DFT results

Q: What does r²SCAN give for NbSrO2N (space group I4cm)?
A: The optical permittivity ε_opt is 5.46, the lowest optical phonon frequency ω_opt(Γ) is 80 cm-1 and the frequency of the highest optical mode at the Γ point (LO–TO splitting included) is 924 cm-1.

Task: estimate the r²SCAN result for TlSe-type InTlSe2.
Answer: optical permittivity ε_opt 8.00, frequency of the lowest-lying optical mode 13 cm-1, frequency of the highest optical mode at the Γ point (LO–TO splitting included) 232 cm-1, largest principal refractive index 2.92 and mean Born effective charge Z* of indium 2.81 e

Q: What does r²SCAN give for YBi2O3Cl3 (space group P21/m)?
A: The optical permittivity ε_opt is 4.83.

Q: What does r²SCAN give for CsN3 (space group C2/m)?
A: The optical permittivity ε_opt is 2.62, the lowest optical phonon frequency ω_opt(Γ) is 95 cm-1 and the frequency of the highest optical mode at the Γ point (LO–TO splitting included) is 2178 cm-1.

Q: What does r²SCAN give for BaNbSbO6 (space group Pc)?
A: The optical permittivity ε_opt is 4.43, the lowest optical phonon frequency ω_opt(Γ) is 66 cm-1, the frequency of the highest optical mode at the Γ point (LO–TO splitting included) is 847 cm-1 and the average frequency of the IR-active modes is 142 cm-1.

Task: estimate the GGA-PBEsol result for Li2KBO3 (space group Amm2).
Answer: optical permittivity ε_opt 2.26, lowest optical phonon frequency ω_opt(Γ) 66 cm-1, frequency of the highest optical mode at the Γ point (LO–TO splitting included) 1333 cm-1 and Pekar factor 1/ε_∞ − 1/ε_0 0.253

Task: estimate the r²SCAN result for NaTeO3 (space group Ima2).
Answer: optical permittivity ε_opt 3.61, frequency of the lowest-lying optical mode -46 cm-1 and frequency of the highest optical mode at the Γ point (LO–TO splitting included) 802 cm-1

Q: What does r²SCAN give for NaPF6 (space group Fm-3m)?
A: The optical permittivity ε_opt is 1.65, the frequency of the lowest-lying optical mode is -40 cm-1 and the frequency of the highest optical mode at the Γ point (LO–TO splitting included) is 918 cm-1.

Q: What does r²SCAN give for AlSb2S4Cl (space group C2/m)?
A: The optical permittivity ε_opt is 8.12.

Task: estimate the r²SCAN result for HfNF (space group Pmmn).
Answer: optical permittivity ε_opt 5.09

Q: What does HSE give for Mg3H4F2 (space group C2/m)?
A: The optical permittivity ε_opt is 2.16, the lowest optical phonon frequency ω_opt(Γ) is 65 cm-1 and the frequency of the highest optical mode at the Γ point (LO–TO splitting included) is 1252 cm-1.

Task: estimate the r²SCAN result for BiNaTe2 (space group R-3m).
Answer: optical permittivity ε_opt 11.96

Q: What does r²SCAN give for Li2Si6O13 (space group Aem2)?
A: The optical permittivity ε_opt is 2.33.

Task: estimate the r²SCAN result for ScS2CN (space group P21/m).
Answer: optical permittivity ε_opt 4.45

Q: What does GGA-PBEsol give for NbTaBaO6 (space group Pmc21)?
A: The optical permittivity ε_opt is 5.19, the lowest optical phonon frequency ω_opt(Γ) is -19 cm-1 and the frequency of the highest optical mode at the Γ point (LO–TO splitting included) is 832 cm-1.

Q: What does r²SCAN give for Sb2TeS2 (space group P21/c)?
A: The optical permittivity ε_opt is 10.95.